ReTc3 (Pm-3m) by derived from r2SCAN and from Eliashberg theory (on PBEsol's linear response) → thermodynamic critical field μ₀H_c(T = 0 K) 299 mT
W2MoTc (Fm-3m) by derived from r2SCAN and from Eliashberg theory (on PBEsol's linear response) → thermodynamic critical field μ₀H_c(T = 0 K) 136 mT
MoH2 (Fm-3m) by derived from r2SCAN and from Eliashberg theory (on PBEsol's linear response) → thermodynamic critical field μ₀H_c(T = 0 K) 153 mT
TiN by derived from r2SCAN and from Eliashberg theory (on PBEsol's linear response) → thermodynamic critical field μ₀H_c(T = 0 K) 110 mT
Zr3In (Pm-3m) by derived from r2SCAN and from Eliashberg theory (on PBEsol's linear response) → thermodynamic critical field μ₀H_c(T = 0 K) 2 mT
ZrTc2 (Fd-3m) by derived from r2SCAN and from Eliashberg theory (on PBEsol's linear response) → thermodynamic critical field μ₀H_c(T = 0 K) 437 mT